Calculated properties

| Formula | Space group | System | Functional | Remark | Result |
|---|---|---|---|---|---|
| a free-standing (210) film of 8 cation layers cut from antipolar orthorhombic (Pbca) ZrO2 | - | indexed on a 10.1 × 5.3 × 5.1 Å cell, with 3 H2O taken up on each face per 74 Å² cell | r2SCAN+rVV10 | the same calculation in HSE06 missed its lab check; sensitive to the arrangement of H; the k-mesh can miss a band edge | ionization energy from the bulk VBM averaged over both surfaces 6.61 eV |
| hydroxyl-terminated beta-Ga2O3 (010) surface carrying 5.8 OH/nm² at terminal sites and 5.8 OH/nm² at bridging sites | - | O atom (bonded to H and C, and to Ga of the surface; donating 2 H bonds to O) of intact adsorbed MeOH, coverage 0.73 × 10¹⁴ cm⁻² | HSE06 ΔSCF on r2SCAN+rVV10 geometries | its lab check passed, but had no case like this | O 1s binding energy (referenced to the vacuum level of the adsorbate-free surface, calibrated to one measured line) 538.72 eV; XPS chemical shift of O 1s from the substrate component 2.97 eV |
| bare Ni(111) | - | ordered monolayer of the phosphonic acid C11H25O4P (R-PO(OH)2 → RPO3H* + ½ H2, R = 11-hydroxyundecyl), 3.21 molecules per nm², 1 per cell | r2SCAN+rVV10 on rev-vdW-DF2 geometries | not checked against measurements | energy of reaction per attached molecule starting from the unfunctionalised substrate and the gas (negative if downhill) -2.77 eV; bare-substrate work function 5.02 eV |
| reaction Zr(CH3CH(CH2)CH3)F3* + H* → ZrF3* + CH3CH(CH3)CH3* on Al-terminated D023-ZrAl3(110) | - | - | harmonic transition-state theory on RPBE//rev-vdW-DF2 | - | log10 of the site-normalized forward rate constant in s⁻¹ at unit coverages, 200 °C 2.7; log10 of the site-normalized forward rate constant in s⁻¹ at unit coverages, 300 °C 4.8; log10 of the site-normalized forward rate constant in s⁻¹ at unit coverages, 400 °C 6.2; lg(k_rev/s⁻¹) at 300 °C, site-normalised, unit coverages 1.8 |
| amorphous In-Ga-Zn oxide (In:Ga:Zn = 2:1:1) | - | O atom (neighbours Ga at 1.83 Å (which has 4 O), Zn at 1.90 Å (4 O), In at 2.18 Å (3 O); 2.27 Å from the defect) at an O vacancy holding one H (charge -1; as H on metal; the missing O was bonded to 1 In and 2 Ga; nearest metals Ga at 1.9 Å, Ga at 2.0 Å, In at 2.3 Å, In at 3.0 Å and Zn at 3.5 Å) | LAK ΔSCF on r2SCAN geometries | not checked against measurements; a learned potential made the glass; it may ionize in a larger cell; metals trap two of the electrons, and in HSE06 such forms are almost never as stable as charge +1; without the cell's charged background, about 0.2 eV higher per unit of positive charge | O 1s binding energy relative to the average for oxygen in the defect-free film -0.24 eV |
| acetic acid adsorbed on bare zinc-blende ZnS(110) | - | molecular adsorption, coverage 0.82 nm⁻² | r2SCAN+rVV10 | - | shortest adsorbate–surface O–Zn distance 2.04 Å; length of the shortest O-H···S H-bond, measured from the adsorbate H atom to the acceptor 2.31 Å; largest change in carbon-oxygen bond length on adsorption -0.039 Å; largest change in oxygen-hydrogen bond length on adsorption 0.019 Å; maximum change in C–C bond length upon adsorption -0.011 Å |
| a shorted capacitor of polar (Pca21) Hf0.5Zr0.5O2 (111) between Pt(111) electrodes | - | 6 cation planes thick, ordered alloy, fcc Pt strained to fit the film, abrupt single-domain model, polarization counted from cubic fluorite, with 1 O removed for each outermost cation at its top interface, polarized away from the top interface | PBEsol on r2SCAN+rVV10 geometries | not checked against measurements; an electrode reconstructed in the reference capacitor; includes any change in the interface's reconstruction | formation energy of the O-deficient interface from the stoichiometric one, referenced to O2 at 0 K without correction 2.83 eV per O removed |
| β-Si3N4(0001) (NH2: 6.0 nm⁻², NH: 6.0 nm⁻²) | - | band of the antisymmetric N-H stretch of hydrogen-bonded NH2 bonded to Si (mixed with the antisymmetric N-H stretch of weakly hydrogen-bonded NH2 bonded to Si; one mode per cell) at the reacting site after the step Ru(dmbd)(CO)3 → Ru(dmbd)(CO)2* + CO (dmbd = 2,3-dimethylbutadiene), computational cell 1.5 nm² in area | rev-vdW-DF2 | not checked against measurements; the product may have lower forms | per-cell infrared absorption intensity for light polarized normal to the surface 53 km/mol |
| (0001) face of bare ruthenium | - | ordered monolayer of the phosphonic acid C6H2F5O3P (R-PO(OH)2 → RPO3H* + ½ H2, R = pentafluorophenyl), molecules packed at 3.97 per nm², 2 to a cell | r2SCAN+rVV10 on rev-vdW-DF2 geometries | not checked against measurements | energy of reaction per attached molecule starting from the unfunctionalised substrate and the gas (negative if downhill) -2.93 eV; bare-substrate work function 5.17 eV |
| interstitial Au atom in amorphous hydrogenated silicon carbonitride, a-SiCN:H, containing 39 at.% H | - | q = +3 e, Fermi level in mid-gap, arithmetic mean over the global-minimum sites of the cells | r2SCAN | not checked against measurements; the glass is a bond-switching model; charge or spin leaves the guest in some cells | insertion energy relative to bulk Au 7.37 eV; solution energy relative to a free Au atom 3.94 eV |
| initially bare Ta(110), after adsorbing 19.6 O per nm² | - | removal of one surface atom as TaO2(g), 0.92 nm² cell | r2SCAN+rVV10 | not checked against measurements; a rebuilt layer, which a real surface needn't reach; an upper bound | energy cost of removal at the easiest site found, with any ligands abstracted from the surface 10.15 eV |
| HfSiO4 | I4_1/amd | Mn on the Hf site, charge +2, spin 5/2, about Cs symmetry, nucleus: Hf with 8 O at 2.07 to 2.34 Å, 3.37 Å from the atom with the most spin | r2SCAN on HSE06 geometries | - | spin density integrated over the atom's Voronoi cell 0.001 electrons |
| α-quartz SiO2 | P3_221 | Zr on the Si site adjacent to As on the Si site, charge 0, spin 1/2, about C1 symmetry, nucleus: O with 2 Si at 1.62 to 1.63 Å, 4.22 Å from the atom with the most spin | DD-PBE0 on HSE06 geometries | this charge is never the stable one | ¹⁷O A_iso -3.98 MHz; ¹⁷O dipolar hyperfine coupling T (A∥ = a_iso + 2T) -2.39 MHz; eQV_zz/h at the ¹⁷O nucleus -5.23 MHz; spin density integrated over the atom's Voronoi cell 0.012 electrons |
| clean TiN(100) | - | N atom (in C6H14N; bonded to 2 C, and to Ti of the surface) of the adsorbed product of the step SiH3* → SiH2* + H* (earlier: SiH3(NiPr2) dissociates at its bond to NiPr2), coverage 0.86 × 10¹⁴ cm⁻² | r2SCAN ΔSCF on r2SCAN+rVV10 geometries | not checked against measurements; the product may have lower forms | N 1s CLS (reference: N bonded to 2 C and Si in SiH3(NiPr2) gas, WF of the adsorbate-free surface added) -3.30 eV; initial-state part of the N 1s shift (relative to N bonded to 2 C and Si in gaseous SiH3(NiPr2), after adding the adsorbate-free surface's work function) -0.65 eV; final-state (screening) part of the N 1s shift (relative to N bonded to 2 C and Si in gaseous SiH3(NiPr2), after adding the adsorbate-free surface's work function) -2.65 eV |
| an N dangling bond (backed by two Si) with added H near the interface of Si3N4 on the polar faces of Al0.25Ga0.75N | - | 3.4 Å into the amorphous Si3N4 from interface 2, the N face, (000-1), of Al0.25Ga0.75N against Si3N4 | r2SCAN | one site in one model; a lower structure may be missing; not checked against measurements | binding energy relative to an isolated H atom with the Fermi level at midgap of Al0.25Ga0.75N (positive = bound) 4.26 eV; H binding energy relative to the gas-phase atom (positive when bound, electron chemical potential at the Al0.25Ga0.75N CBM) 2.88 eV |
| reaction Ir(CH2CHCH2)(CO)3* + O* → Ir(CH2CHCH)(CO)3* + OH* on Ir(211) precovered with 7.7 O per nm² | - | slab area 1.82 × 10⁻¹⁴ cm² per cell | r2SCAN+rVV10//rev-vdW-DF2 | the same calculation in rev-vdW-DF2 missed its lab check on clean surfaces' barriers; an adsorbed state may be short-lived; it may split as it lands; only an estimate, as no saddle converged | activation energy relative to the separately adsorbed reactants 0.96 eV |
| In-Ga-Zn oxide (amorphous, 2:1:3 metal atomic ratio) | - | O atom (bonded to 2 In and 1 Ga; 2.68 Å from the defect) at an O vacancy (charge +2; the missing O was bonded to 2 In and 2 Zn; nearest metals In at 2.3 Å, In at 2.6 Å, Zn at 2.7 Å, Zn at 3.0 Å and Zn at 3.1 Å) | r2SCAN | such values missed their lab check; a learned potential made the glass | NQCC C_Q for ¹⁷O 3.32 MHz; quadrupolar asymmetry 0.03 |
| hydroxylated α-Al2O3(0001) (5.1 nm⁻² terminal OH, 5.1 nm⁻² bridging OH) | - | etch step *Al + *OH + HI(g) → *Al-I + H2O(g) (HI turning OH into H2O), simulation box with 1.37 nm² in-plane area | RPBE//r2SCAN+rVV10 | not checked against measurements; a higher saddle may lie on the way; the saddle covers only a later part of the step; the saddle covers only part of the step; the saddle may be that of another motion | reverse barrier height measured from the adsorbed product state 0.15 eV |
| pristine bixbyite-type In2O3(111) | - | Cl atom (in Cl3Ti; bonded to Ti; one of 2 alike) of reacted TiCl4 (split into Cl3Ti (on In and O) and Cl (on In)), coverage 0.56 × 10¹⁴ cm⁻² | PBEsol ΔSCF on r2SCAN+rVV10 geometries | its lab check passed, but had no case like this; other products may be lower | Cl 2p3/2 binding energy (referenced to the vacuum level of the adsorbate-free surface, calibrated to one measured line) 203.53 eV |
| gaseous NFBr2 | - | name: dibromofluoroamine | binary-encounter-Bethe (BEB) theory on G0W0 levels//ωB97X-D3(BJ) | this method missed its lab check | peak electron-impact total ionization cross section (TICS) 10.8 Å² |
| Si4O5N2 on Si(001) | - | Si dangling bond (backed by three Si, a centre of the Pb family) with added NH2 near the interface, 0.9 Å into the Si from interface 1 | r2SCAN | one site in one model; this method missed its lab check | relaxed N-H bond length, charge 0 1.014 Å; N-H stretch harmonic vibrational frequency in the 0 charge state 3482 1/cm; anharmonic nitrogen-hydrogen stretching wavenumber, charge 0 3321 1/cm; harmonic N-D bond-stretching wavenumber, charge state q = 0 2544 1/cm; N-D stretch frequency including anharmonicity, defect charge 0 2458 1/cm |
| SiCl2N(CH3)2* → N(CH3)2* + SiCl2* on the Ni/Si-terminated NiSi(010) surface (b < a < c) | - | - | harmonic transition-state theory on r2SCAN+rVV10//rev-vdW-DF2 | the same calculation in rev-vdW-DF2 missed its lab check on barriers | log10 of the forward rate coefficient in s⁻¹ at 200 °C 7.9; log10 of the forward rate coefficient in s⁻¹ at 300 °C 8.8; log10 of the forward rate coefficient in s⁻¹ at 400 °C 9.4; lg(k_rev/s⁻¹) at 300 °C, site-normalised, unit coverages 4.2 |
| the gas-phase dissociation SnF4(PH3) → SnF3(PH3) + F | - | - | CCSD(T)//ωB97X-D3(BJ) | not checked against measurements | bond dissociation energy D_0 4.83 eV |
| Hf | P63/mmc | Bi migration by the vacancy mechanism, on Hf's site, paired with a vacancy of Hf | optB86b-vdW on r2SCAN geometries | not checked against measurements | in-plane migration barrier, (001) plane 0.81 eV; upper bound on the migration barrier for three-dimensional diffusion 1.04 eV; E_saddle,max (solute hops) − E_min (solute–vacancy pair) 0.81 eV; impurity–vacancy binding energy (positive if attractive) 0.33 eV |
| a single Zn adatom on W(110) | - | - | transition-state theory on PBEsol with r2SCAN+rVV10's prefactor | the same calculation in r2SCAN+rVV10 missed its lab check on barriers | adatom hop rate per path along the easy diffusion direction at 25 °C 2.3e+07 s⁻¹; adatom hop rate per path along the easy diffusion direction at 100 °C 2.2e+08 s⁻¹; adatom hop rate per path along the easy diffusion direction at 250 °C 3.1e+09 s⁻¹; adatom hop rate per path along the easy diffusion direction at 400 °C 1.3e+10 s⁻¹ |
| the reaction CH2* → CH* + H* on Si-terminated IrSi(011) (axes b < a < c) precovered with 7.6 Si per nm² | - | 1.57 nm² cell | r2SCAN+rVV10//rev-vdW-DF2 | not checked against measurements | reaction energy at infinite separation of the adsorbed species -0.60 eV |
| In-Ga-Zn oxide (amorphous, 5:1:3 metal atomic ratio) | - | In atom (neighbours O at 2.06, 2.06, 2.06, 2.09 and 2.25 Å; nearest metal Ga at 3.05 Å), pristine structure from quench run 6 | r2SCAN | not checked against measurements; a learned potential made the glass | In 1s binding energy shift in the initial-state approximation, relative to the In mean in the pristine film -0.17 eV |
| amorphous InGaO_x (In/Ga = 1/1) | - | O atom (neighbours Ga at 1.83 Å (which has 3 O), In at 2.06 Å (6 O), In at 2.10 Å (5 O); 2.4 Å from the defect) at an O vacancy holding one H (charge -1; as H on metal; the missing O was bonded to 1 In and 3 Ga; nearest metals In at 1.5 Å, Ga at 1.7 Å, Ga at 2.1 Å, Ga at 2.7 Å and Ga at 3.0 Å) | r2SCAN ΔSCF | not checked against measurements; a learned potential made the glass; metals trap two of the electrons, and in HSE06 such forms are almost never as stable as charge +1; includes a lasting rearrangement of the glass; without the cell's charged background, about 0.2 eV higher per unit of positive charge | O 1s binding energy relative to the average for oxygen in the defect-free film -0.19 eV |
| Be-doped polar orthorhombic ZrO2 (Pca2₁) with Be on 3.12% of cation sites and charge-compensating vacancies on 1.56% of O sites | - | (001) thin film, in-plane biaxial strain +2%, one Zr31BeO63 quasirandom supercell, homogeneous ferroelectric switching with the path passing through the tetragonal polymorph | LDA | not checked against measurements; the tetragonal structure is distorted | energy difference between the reversed and initial states at fixed dopant positions 2.9 meV per formula unit; c-axis spontaneous polarization, half the polarization change on switching 45.8 μC/cm2 |
| interstitial Ga atom in the vicinity of the a-Al2O3/a-InGaZn4O7 interface | - | 6.7 Å into the amorphous InGaZn4O7 from interface 2, bonded to 5 O at charge +3 | HSE06 | one site in one model; shallow levels aren't counted; includes a wider rearrangement of the stack; the defect moves or rebonds away from this site | stable charge q between the valence and conduction band edges of a-InGaZn4O7 3 e |
| monoclinic HfO2 | P2_1/c | H at an interstitial site adjacent to Sc on the Hf site, charge +1, spin 1/2, about C1 symmetry, nucleus: Hf with 7 O at 2.02 to 2.26 Å, 2.15 Å from the atom with the most spin | HSE06 | the isotropic part lacks core polarization | ¹⁷⁷Hf principal hyperfine coupling constant (smallest in magnitude) -18.2 MHz; intermediate-magnitude principal value of the ¹⁷⁷Hf hyperfine tensor -19.3 MHz; principal component of A(¹⁷⁷Hf) with the largest absolute value -21.0 MHz |
| the reaction SiH3CH3* → SiH2CH3* + H* on Si-terminated tetragonal MoSi2(112) precovered with 6.5 CH3 per nm² | - | 1.24 nm² cell | harmonic transition-state theory on rev-vdW-DF2 | this method missed its lab check on clean surfaces' barriers; the layer has a lower arrangement that the search missed; the barrier may be far too high, as the path may not begin at the reactant's lowest pose; the surface itself rearranges; counts from the reactant's rearranged layer; the top may be too high, as its layer is in a higher form than the reactant's; may include a further rebuilding of the surface; the barrier may be far too high, as the top wasn't joined to the reactant; no saddle, as the path falls straight to the products | common logarithm of the reaction probability per surface collision from the gas phase at 300 °C, layer blocking not included -8.4 |